Relaxed structures from a DFT study of In on Hf's site near the interface of amorphous HfO2 on amorphous InGa3Zn2O8

They can include metastable forms and reference structures, such as a clean host or a free molecule. Learned potentials proposed many of the starting structures, and made any amorphous part.

A periodic cell (Ga30Hf39In11O160Zn20, charge +1), relaxed in r2SCAN:
260
Lattice="11 0 0 0 11 0 0 0 25.96" pbc="T T T"
O 6.318 8.389 0.02
Ga 0.899 4.877 0.2
O 0.628 1.333 0.371
Ga 1.835 9.391 0.537
O 4.273 0.013 0.66
O 4.508 5.792 0.731
O 0.639 8.008 0.75
O 10.283 5.854 0.916
O 3.472 8.491 0.911
Zn 4.761 1.903 1.035
In 9.751 2.463 1.119
O 7.698 9.961 1.357
O 1.837 5.516 1.701
O 7.189 5.914 1.735
Zn 7.294 0.863 1.765
Zn 7.092 8.005 1.83
In 9.784 9.851 1.855
O 1.015 10.36 1.928
Ga 1.395 1.3 2.128
Zn 5.731 4.593 2.092
Ga 4.501 9.796 2.095
O 3.146 2.034 2.194
O 6.234 2.635 2.159
Ga 0.501 6.798 2.26
O 9.092 7.797 2.337
O 0.583 3.038 2.389
O 9.336 0.886 2.502
In 3.462 6.789 2.468
O 8.893 3.745 2.565
Ga 8.9 5.624 2.551
Zn 2.634 3.85 2.706
O 5.228 8.1 2.862
O 5.764 0.073 2.993
O 1.692 7.878 3.157
O 4.247 4.912 3.365
O 10.596 5.803 3.548
O 3.331 10.181 3.47
Zn 7.565 2.877 3.649
Zn 4.041 1.015 3.723
Ga 1.492 9.683 3.734
Ga 0.168 4.079 3.894
O 10.303 9.666 4.007
O 1.171 0.768 4.059
O 8.184 6.068 4.309
In 10.083 0.818 4.526
In 9.072 7.966 4.501
Ga 6.743 10.665 4.48
O 1.902 4.272 4.568
Ga 5.453 7.899 4.709
O 7.109 8.898 4.673
O 8.013 0.992 4.948
O 3.464 6.905 4.857
O 10.227 2.982 5.034
O 6.603 3.574 5.109
Ga 3.474 5.056 5.154
O 3.686 1.992 5.273
Ga 7.211 5.205 5.565
O 1.616 9.348 5.591
O 5.887 6.45 5.712
O 5.865 0.248 5.986
In 1.899 1.28 6.014
Ga 2.745 8.038 6.096
Zn 5.069 2.908 6.18
O 4.56 8.708 6.323
O 9.722 7.924 6.471
O 10.818 0.354 6.56
Zn 0.008 9.339 6.672
Ga 7.457 1.117 6.779
Ga 10.42 3.409 6.807
O 4.082 4.543 6.829
Ga 4.718 10.392 7.109
O 1.049 2.692 7.305
O 7.912 5.197 7.296
O 10.502 5.168 7.259
O 3.017 0.048 7.393
Zn 5.621 7.246 7.403
O 6.309 2.325 7.585
O 9.086 2.32 7.593
Ga 9.098 6.623 7.617
O 2.005 7.456 7.674
O 8.314 10.766 7.796
Ga 9.939 0.626 8.228
Zn 0.905 5.904 8.215
O 7.376 7.653 8.23
O 5.764 10.395 8.609
In 7.675 3.603 8.703
O 0.354 9.859 8.655
Ga 4.194 4.672 8.754
O 4.52 6.667 8.873
Ga 7.428 9.427 8.851
Ga 2.168 10.365 8.888
Zn 1.742 2.663 9.017
O 3.749 2.873 9.119
Zn 5.475 1.52 9.174
O 10.168 6.908 9.208
Ga 2.822 7.413 9.406
O 2.332 5.487 9.533
O 3.44 9.193 9.521
O 5.982 4.623 9.569
O 1.938 0.79 9.986
Ga 10.683 8.705 9.996
O 9.933 1.018 10.068
O 7.176 2.031 10.105
In 6.339 6.641 10.135
O 8.91 9.35 10.128
O 8.815 4.162 10.484
O 6.397 8.828 10.49
O 1.318 7.872 10.568
Ga 4.834 9.885 10.639
Ga 9.53 5.868 10.678
O 4.83 0.703 10.768
O 1.104 3.17 10.752
Ga 8.308 0.892 10.99
Zn 0.513 0.453 11.195
In 3.335 2.045 11.162
O 8.138 6.873 11.202
Ga 1.816 4.876 11.317
Zn 7.237 3.434 11.629
O 3.476 4.078 11.628
O 10.978 5.347 11.649
Ga 7.92 8.793 11.694
O 5.141 6.622 11.836
O 0.038 9.612 11.84
In 10.309 3.09 12.013
O 7.69 10.662 12.212
O 4.415 9.333 12.337
O 8.398 2.043 12.505
Ga 4.754 5.009 12.474
Ga 1.099 8.067 12.466
O 2.055 6.36 12.772
O 2.915 1.05 12.925
O 0.075 1.277 12.915
O 6.019 3.807 12.997
Zn 5.632 8.037 13.106
O 1.221 3.714 13.393
O 10.556 7.422 13.394
O 7.531 8.258 13.407
Zn 10.286 10.415 13.441
Zn 3.438 10.271 13.587
O 9.578 4.257 13.656
Hf 0.192 5.504 13.81
O 2.079 8.644 14.035
Hf 7.437 0.813 14.059
Hf 1.71 1.998 14.161
O 4.179 5.235 14.258
Zn 8.921 7.478 14.483
Hf 3.112 6.907 14.634
O 8.843 10.641 14.776
O 5.765 1.857 14.869
O 4.874 7.876 14.883
Hf 5.296 3.795 15.092
O 0.321 10.567 15.073
O 6.118 10.472 15.18
O 8.568 2.11 15.293
O 1.614 5.671 15.294
O 3.101 10.776 15.436
O 3.193 2.737 15.541
O 7.008 4.891 15.47
Hf 8.835 4.133 15.6
O 10.022 5.858 15.56
O 0.665 1.899 15.892
Hf 9.956 0.792 16.132
Hf 1.521 9.4 16.077
Hf 4.773 0.613 16.244
O 7.944 7.595 16.163
Hf 6.207 8.682 16.247
O 2.669 7.653 16.565
O 10.946 8.04 16.684
O 0.001 4.007 16.983
Hf 0.602 6.103 16.981
O 5.255 4.024 17.08
Hf 1.888 2.988 17.204
O 5.421 7.245 17.536
O 4.851 9.801 17.479
O 8.42 4.332 17.567
O 10.049 10.354 17.572
Hf 6.775 5.652 17.709
Hf 9.124 8.407 17.726
O 7.473 9.538 17.732
O 5.997 1.267 17.762
O 2.137 10.032 17.844
O 9.433 1.812 17.908
O 2.158 4.878 17.993
O 3.495 1.817 18.099
Hf 3.614 8.191 18.37
O 0.97 1.781 18.619
O 8.136 6.819 18.721
Hf 5.231 2.949 18.788
Hf 10.037 3.61 18.789
O 10.705 5.779 18.84
O 1.628 7.648 19.08
In 6.401 10.655 19.119
Hf 2.45 0.438 19.277
Hf 9.97 0.445 19.302
O 5.968 4.897 19.347
O 3.788 6.569 19.637
O 10.001 8.36 19.569
Hf 1.734 5.706 19.876
O 3.577 9.691 19.965
O 6.737 2.314 20.107
O 8.731 4.432 20.069
O 0.706 10.727 20.155
O 8.333 10.803 20.172
O 0.717 3.943 20.253
O 5.647 1.359 20.399
Hf 9.358 6.386 20.377
O 9.897 2.106 20.538
O 4.161 3.482 20.454
Hf 0.727 8.722 20.59
O 6.182 9.592 20.953
O 2.498 1.564 21.077
Hf 4.689 5.41 21.102
O 0.291 6.743 21.308
O 8.167 7.638 21.446
Hf 0.66 2.356 21.486
Hf 7.775 3.461 21.59
O 2.619 5.617 21.693
Hf 4.394 9.11 21.839
O 6.535 4.976 21.949
Hf 8.097 9.617 21.858
O 2.292 8.447 21.994
O 10.245 9.495 21.961
Hf 4.289 2.159 22.111
O 5.255 7.204 22.052
O 8.956 5.336 22.341
O 4.328 0.047 22.506
O 6.281 2.355 22.697
O 4.204 4.066 22.937
Hf 7.17 6.678 22.954
O 0.503 3.485 23.115
Hf 1.666 6.791 23.053
O 0.477 0.943 23.189
O 8.756 2.773 23.193
O 7.17 8.711 23.53
O 8.682 10.749 23.53
Hf 10.679 10.202 23.766
O 0.365 8.247 23.936
O 3.194 1.764 24.017
Hf 9.659 4.435 24.012
O 4.259 8.973 24.007
O 3.119 6.407 24.391
O 0.344 5.812 24.482
O 5.825 5.995 24.503
Hf 3.952 10.908 24.549
Hf 7.117 2.246 24.568
O 8.592 6.484 24.602
O 6.088 0.339 24.74
Hf 1.275 2.194 24.655
Hf 4.142 4.532 24.844
O 1.934 10.344 24.942
Hf 7.509 9.977 25.184
O 8.065 3.955 25.255
Hf 10.241 7.395 25.381
Hf 4.64 7.512 25.36
O 5.4 3.052 25.48
O 2.342 3.842 25.488
O 9.628 9.414 25.539
O 10.728 3.502 25.552
Zn 7.235 5.579 25.835
O 8.252 1.242 25.952

A periodic cell (Ga30Hf39In11O160Zn20, charge +1), relaxed in r2SCAN:
260
Lattice="11 0 0 0 11 0 0 0 25.96" pbc="T T T"
O 6.302 8.384 0.036
Ga 0.894 4.86 0.211
O 0.621 1.321 0.359
Ga 1.829 9.342 0.556
O 4.516 5.734 0.735
O 4.298 10.99 0.652
O 0.632 7.969 0.763
O 3.474 8.459 0.919
Zn 4.766 1.894 0.987
O 10.28 5.829 0.959
In 9.723 2.452 1.089
O 7.683 9.965 1.363
Zn 7.271 0.868 1.744
O 1.842 5.494 1.713
O 7.186 5.874 1.724
Zn 7.087 7.965 1.816
In 9.773 9.841 1.857
O 1.013 10.345 1.923
Ga 1.388 1.292 2.115
O 6.21 2.629 2.14
Zn 5.712 4.584 2.104
Ga 4.509 9.775 2.093
O 3.146 2.021 2.163
Ga 0.505 6.77 2.279
O 9.069 7.789 2.332
O 0.574 3.027 2.377
O 9.325 0.883 2.475
O 8.876 3.723 2.55
Ga 8.899 5.604 2.546
In 3.461 6.772 2.478
Zn 2.641 3.83 2.707
O 5.23 8.079 2.869
O 5.761 0.066 2.993
O 1.69 7.867 3.163
O 4.24 4.901 3.382
O 3.332 10.174 3.459
Zn 7.546 2.871 3.639
O 10.589 5.79 3.571
Zn 4.044 1.014 3.7
Ga 1.496 9.677 3.73
Ga 0.17 4.064 3.888
O 1.167 0.763 4.048
O 10.288 9.664 4.003
O 8.166 6.06 4.296
In 10.078 0.818 4.51
In 9.058 7.957 4.495
Ga 6.74 10.662 4.479
O 1.9 4.244 4.57
Ga 5.452 7.893 4.717
O 7.102 8.897 4.686
O 8.01 0.993 4.937
O 3.453 6.893 4.867
O 10.218 2.977 5.029
O 6.597 3.566 5.108
Ga 3.462 5.045 5.165
O 3.688 1.991 5.255
Ga 7.204 5.198 5.564
O 1.611 9.342 5.587
O 5.885 6.448 5.725
O 5.867 0.253 5.986
In 1.896 1.29 6
Ga 2.736 8.03 6.1
Zn 5.062 2.901 6.184
O 4.552 8.704 6.323
O 10.81 0.359 6.549
O 9.718 7.92 6.462
Zn 10.993 9.346 6.656
Ga 7.463 1.127 6.772
Ga 10.412 3.411 6.801
O 4.079 4.539 6.839
Ga 4.714 10.392 7.098
O 1.044 2.697 7.293
O 7.91 5.194 7.294
O 10.499 5.164 7.275
O 3.014 0.055 7.377
Zn 5.622 7.248 7.415
O 6.311 2.327 7.589
O 9.079 2.322 7.592
Ga 9.095 6.625 7.616
O 1.998 7.447 7.678
O 8.311 10.771 7.795
Ga 9.939 0.625 8.227
Zn 0.897 5.899 8.242
O 7.381 7.654 8.233
O 0.343 9.874 8.646
O 5.758 10.387 8.602
In 7.674 3.612 8.712
Ga 4.194 4.685 8.766
Ga 7.434 9.429 8.85
O 4.52 6.676 8.891
Ga 2.159 10.382 8.871
Zn 1.722 2.695 9.011
O 3.741 2.887 9.111
Zn 5.499 1.498 9.168
O 10.167 6.922 9.204
Ga 2.811 7.418 9.409
O 3.424 9.201 9.503
O 5.982 4.631 9.585
O 2.329 5.498 9.564
O 1.929 0.812 9.961
Ga 10.682 8.725 9.996
O 9.924 1.034 10.067
O 7.172 2.05 10.124
O 8.915 9.369 10.136
In 6.337 6.649 10.16
O 8.805 4.184 10.5
O 6.405 8.84 10.485
O 1.306 7.891 10.57
Ga 4.832 9.876 10.612
O 1.089 3.193 10.745
Ga 9.528 5.893 10.679
O 4.833 0.693 10.758
Ga 8.312 0.918 11.012
In 3.352 2.059 11.116
Zn 0.512 0.497 11.189
O 8.142 6.899 11.206
Ga 1.814 4.876 11.366
Zn 7.216 3.449 11.642
O 3.491 4.081 11.648
O 10.962 5.377 11.67
Ga 7.917 8.824 11.699
O 5.181 6.617 11.886
O 0.062 9.652 11.852
In 10.29 3.141 12.023
O 7.691 10.693 12.232
O 4.394 9.288 12.296
O 8.4 2.08 12.524
Ga 4.761 5.009 12.513
Ga 1.1 8.087 12.467
O 2.062 6.391 12.783
O 2.889 1.052 12.858
O 0.076 1.324 12.914
O 6.025 3.8 13.053
Zn 5.633 8.059 13.158
O 1.241 3.794 13.333
O 10.555 7.461 13.401
O 7.531 8.282 13.403
Zn 3.336 10.246 13.453
Zn 10.328 10.449 13.461
O 9.607 4.274 13.724
Hf 0.187 5.556 13.839
O 2.068 8.665 14.05
Hf 7.462 0.853 14.102
Hf 1.732 2.073 14.086
O 4.222 5.294 14.298
Zn 8.928 7.547 14.491
Hf 3.125 6.945 14.652
O 8.877 10.693 14.78
O 5.838 1.912 15.037
O 4.874 7.948 14.95
O 0.35 10.586 15.111
Hf 5.334 3.849 15.151
O 6.134 10.516 15.167
O 8.609 2.154 15.35
O 1.623 5.693 15.309
O 3.08 10.804 15.305
O 3.25 2.792 15.402
O 7.044 4.95 15.565
O 10.025 5.934 15.599
Hf 8.887 4.185 15.676
O 0.72 1.971 15.825
Hf 4.596 0.627 16.135
Hf 10.022 0.848 16.132
Hf 1.51 9.402 16.146
O 7.962 7.765 16.152
Hf 6.22 8.796 16.308
O 2.669 7.661 16.581
O 10.969 8.092 16.732
O 0.023 4.056 16.98
Hf 0.645 6.164 17.026
Hf 1.951 3.077 17.107
O 5.26 4.068 17.153
O 4.923 10.071 17.515
O 8.436 4.348 17.649
O 5.441 7.332 17.611
O 10.001 10.379 17.556
O 3.78 1.757 17.743
Hf 6.782 5.668 17.794
Hf 9.102 8.454 17.765
O 2.242 10.095 17.836
O 9.695 1.83 17.935
O 7.423 9.551 17.901
O 2.194 4.922 17.995
O 6.784 1.547 18.391
Hf 3.611 8.125 18.437
O 1.378 1.909 18.574
O 8.182 6.835 18.721
Hf 10.075 3.674 18.825
Hf 5.184 2.973 18.866
O 10.739 5.802 18.859
O 1.644 7.618 19.051
Hf 9.968 0.372 19.335
Hf 2.74 0.528 19.288
In 6.268 10.641 19.32
O 5.982 4.91 19.444
O 7.082 2.453 19.505
O 10.056 8.454 19.588
O 3.796 6.526 19.695
Hf 1.768 5.687 19.921
O 4.695 1.078 20.029
O 3.557 9.498 19.998
O 0.792 10.776 20.059
O 8.847 4.516 20.195
O 0.724 3.946 20.284
O 8.313 10.848 20.26
O 4.076 3.511 20.426
Hf 9.43 6.464 20.439
O 9.887 2.1 20.485
Hf 0.834 8.797 20.568
O 2.373 1.574 21.144
O 6.179 9.64 21.14
Hf 4.738 5.366 21.195
O 0.367 6.783 21.283
Hf 7.726 3.269 21.36
O 8.106 7.671 21.387
Hf 0.593 2.358 21.522
O 2.643 5.605 21.751
Hf 4.378 9.021 21.902
Hf 8.136 9.619 21.903
Hf 4.213 2.003 22.003
O 6.662 4.862 21.976
O 10.312 9.542 21.956
O 5.313 7.148 22.081
O 2.281 8.451 22.068
O 6.282 2.121 22.404
O 9.121 5.61 22.425
O 4.204 10.96 22.521
O 4.274 3.973 22.893
O 8.726 2.814 22.999
Hf 7.27 6.637 22.973
O 0.482 3.511 23.134
Hf 1.642 6.774 23.082
O 0.447 0.961 23.226
O 7.306 8.645 23.595
O 8.707 10.767 23.562
Hf 10.709 10.189 23.803
Hf 9.657 4.426 23.95
O 0.307 8.211 23.945
O 3.176 1.723 24.025
O 4.281 8.918 24.037
Hf 7.108 2.162 24.406
O 3.132 6.366 24.386
O 0.341 5.802 24.523
O 5.834 5.94 24.494
O 6.074 0.288 24.648
Hf 3.92 10.863 24.558
Hf 1.274 2.205 24.663
O 8.561 6.418 24.713
Hf 4.161 4.476 24.786
O 1.907 10.276 24.944
O 8.044 3.86 25.13
Hf 7.51 9.967 25.207
O 5.43 2.974 25.375
Hf 4.66 7.444 25.379
Hf 10.208 7.368 25.414
O 10.701 3.506 25.547
O 2.35 3.836 25.478
O 9.633 9.409 25.572
Zn 7.218 5.432 25.843
O 8.184 1.238 25.894

A periodic cell (Ga30Hf39In11O160Zn20, charge -1), relaxed in r2SCAN:
260
Lattice="11 0 0 0 11 0 0 0 25.96" pbc="T T T"
O 6.301 8.378 0.057
Ga 0.899 4.856 0.187
O 0.629 1.312 0.355
Ga 1.834 9.331 0.545
O 4.295 10.991 0.665
O 4.527 5.75 0.751
O 0.618 7.979 0.808
O 3.477 8.455 0.918
Zn 4.768 1.896 0.967
O 10.285 5.821 0.97
In 9.738 2.435 1.082
O 7.692 9.953 1.386
Zn 7.279 0.859 1.737
O 1.844 5.483 1.704
O 7.197 5.856 1.717
Zn 7.09 7.951 1.815
In 9.787 9.819 1.851
O 1.042 10.34 1.931
Ga 1.402 1.278 2.101
Zn 5.702 4.577 2.056
Ga 4.515 9.767 2.085
O 3.156 2.015 2.166
O 6.207 2.624 2.153
Ga 0.525 6.758 2.288
O 9.058 7.768 2.349
O 0.589 3.01 2.383
O 9.354 0.866 2.483
Ga 8.912 5.602 2.533
In 3.479 6.758 2.451
O 8.909 3.717 2.561
Zn 2.635 3.824 2.694
O 5.236 8.072 2.871
O 5.772 0.06 2.993
O 1.72 7.846 3.179
O 4.243 4.885 3.38
O 3.356 10.16 3.475
Zn 7.547 2.882 3.618
O 10.602 5.785 3.579
Zn 4.062 1.012 3.687
Ga 1.521 9.663 3.726
Ga 0.164 4.05 3.879
O 10.302 9.641 4.003
O 1.182 0.749 4.052
O 8.182 6.039 4.299
In 10.09 0.802 4.502
In 9.059 7.944 4.495
Ga 6.75 10.647 4.473
O 1.896 4.233 4.57
Ga 5.446 7.878 4.713
O 7.102 8.882 4.702
O 8.023 0.968 4.94
O 3.471 6.879 4.879
O 10.229 2.963 5.032
O 6.62 3.548 5.116
O 3.7 1.982 5.249
Ga 3.462 5.029 5.153
Ga 7.217 5.185 5.563
O 1.62 9.327 5.588
O 5.899 6.436 5.72
O 5.868 0.244 5.976
In 1.907 1.282 5.991
Ga 2.741 8.014 6.104
Zn 5.073 2.896 6.175
O 4.556 8.697 6.323
O 10.814 0.346 6.544
O 9.722 7.91 6.462
Zn 0.002 9.334 6.652
Ga 7.462 1.111 6.764
Ga 10.426 3.401 6.801
O 4.077 4.522 6.828
Ga 4.722 10.385 7.096
O 1.056 2.681 7.291
O 7.925 5.187 7.293
O 10.515 5.153 7.278
O 3.021 0.045 7.371
Zn 5.63 7.249 7.4
O 6.317 2.317 7.58
O 9.085 2.316 7.584
Ga 9.105 6.615 7.616
O 1.998 7.44 7.681
O 8.311 10.756 7.783
Ga 9.935 0.616 8.213
O 7.378 7.651 8.231
Zn 0.9 5.89 8.268
O 0.354 9.86 8.637
O 5.765 10.388 8.596
In 7.68 3.598 8.711
Ga 4.193 4.68 8.755
O 4.518 6.673 8.858
Ga 7.428 9.426 8.858
Ga 2.167 10.369 8.868
Zn 1.752 2.688 9.005
O 3.757 2.882 9.123
Zn 5.482 1.522 9.165
O 10.166 6.912 9.204
Ga 2.822 7.409 9.413
O 5.984 4.631 9.543
O 3.436 9.195 9.506
O 2.346 5.485 9.565
O 1.946 0.808 9.946
O 9.913 1.017 10.043
Ga 10.69 8.726 9.999
O 7.168 2.042 10.119
In 6.331 6.641 10.13
O 8.909 9.343 10.124
O 8.796 4.179 10.489
O 6.392 8.841 10.498
O 1.315 7.869 10.554
Ga 4.82 9.893 10.639
O 4.829 0.708 10.745
O 1.096 3.191 10.724
Ga 9.514 5.886 10.676
Ga 8.312 0.911 11.013
Zn 0.515 0.511 11.155
In 3.339 2.047 11.159
O 8.121 6.886 11.191
Ga 1.811 4.859 11.381
O 10.95 5.364 11.648
Zn 7.208 3.443 11.66
O 3.485 4.068 11.669
Ga 7.926 8.807 11.71
O 5.093 6.624 11.795
O 0.071 9.649 11.791
In 10.288 3.146 12.027
O 7.73 10.666 12.233
O 4.384 9.36 12.328
O 8.383 2.071 12.513
Ga 4.729 5.042 12.535
Ga 1.106 8.089 12.453
O 0.066 1.348 12.845
O 2.034 6.364 12.772
O 2.892 1.023 12.894
O 6.026 3.868 13.042
Zn 5.613 8.049 13.03
O 1.19 3.764 13.333
O 10.53 7.465 13.35
O 7.505 8.228 13.404
Zn 10.403 10.457 13.424
Zn 3.382 10.25 13.628
O 9.567 4.284 13.698
Hf 0.147 5.553 13.818
O 2.055 8.668 13.999
Hf 7.503 0.83 14.124
Hf 1.729 2.036 14.121
O 4.219 5.342 14.312
Zn 8.943 7.59 14.539
Hf 3.045 6.971 14.661
O 4.842 7.931 14.805
O 8.992 10.676 14.757
O 5.812 1.887 14.919
O 0.577 10.78 14.933
Hf 5.282 3.824 15.153
O 6.253 10.478 15.194
O 8.621 2.144 15.306
O 1.574 5.708 15.294
O 3.219 2.903 15.359
O 3.193 10.736 15.485
O 7.039 4.957 15.571
O 9.951 5.959 15.558
Hf 8.865 4.169 15.676
O 0.733 2.048 15.865
Hf 10.108 0.856 16.084
Hf 6.098 8.65 16.14
O 7.996 8.024 16.191
Hf 4.845 0.602 16.306
Hf 1.464 9.558 16.271
O 2.672 7.772 16.559
O 10.972 8.052 16.677
O 10.969 4.085 16.955
Hf 0.592 6.134 17.015
Hf 1.992 3.096 17.135
O 5.292 4.01 17.143
O 10.656 10.397 17.399
O 5.484 7.19 17.495
O 5.02 9.738 17.479
O 6.1 1.222 17.738
O 8.439 4.29 17.653
O 3.59 1.809 17.764
Hf 6.809 5.618 17.806
Hf 9.236 8.527 17.773
O 9.601 1.764 17.861
O 2.373 10.105 17.93
O 2.17 4.96 17.966
O 8.223 10.171 18.21
Hf 3.663 8.2 18.399
O 1.242 2.014 18.629
O 8.242 6.903 18.653
Hf 5.304 2.844 18.846
Hf 10.107 3.614 18.817
O 10.755 5.812 18.865
O 1.674 7.652 19.048
Hf 9.898 0.297 19.224
Hf 2.675 0.619 19.307
In 6.576 0.066 19.435
O 6.057 4.863 19.443
O 3.839 6.536 19.638
O 10.128 8.512 19.606
O 6.966 2.299 19.875
Hf 1.784 5.725 19.899
O 4.617 1.059 20.043
O 3.465 9.478 20.07
O 0.749 10.817 20.073
O 8.884 4.523 20.174
O 0.725 3.997 20.333
O 9.937 2.086 20.356
O 4.132 3.506 20.403
Hf 9.465 6.476 20.422
O 8.444 0.039 20.584
Hf 0.938 8.852 20.574
O 6.238 9.707 21.046
Hf 4.737 5.375 21.131
O 2.356 1.605 21.191
O 0.389 6.813 21.281
Hf 7.699 3.341 21.352
O 8.133 7.673 21.382
Hf 0.56 2.345 21.483
O 2.672 5.652 21.721
Hf 4.452 9.082 21.845
Hf 8.189 9.62 21.939
Hf 4.229 2.043 21.981
O 6.618 4.921 21.985
O 5.325 7.188 22.041
O 10.364 9.484 22.022
O 2.299 8.48 22.136
O 9.108 5.59 22.421
O 6.238 2.185 22.548
O 4.258 10.994 22.534
O 4.229 4.002 22.885
Hf 7.253 6.657 22.946
O 8.745 2.774 23.005
O 0.475 3.49 23.131
Hf 1.656 6.796 23.066
O 0.456 0.95 23.227
O 7.248 8.671 23.59
O 8.745 10.732 23.628
Hf 10.749 10.175 23.828
Hf 9.67 4.385 23.911
O 0.361 8.203 24.015
O 4.304 8.936 24.029
O 3.186 1.73 24.053
Hf 7.122 2.183 24.415
O 3.124 6.368 24.404
O 0.34 5.79 24.516
O 5.822 5.954 24.49
Hf 3.947 10.874 24.549
Hf 1.279 2.198 24.642
O 6.095 0.295 24.707
O 8.544 6.486 24.704
Hf 4.155 4.482 24.764
O 1.924 10.28 24.951
O 8.053 3.89 25.12
Hf 7.522 9.954 25.215
Hf 4.661 7.461 25.346
O 5.435 3.009 25.407
Hf 10.216 7.344 25.421
O 10.705 3.501 25.55
O 2.354 3.834 25.481
O 9.643 9.385 25.611
Zn 7.228 5.467 25.817
O 8.209 1.253 25.934
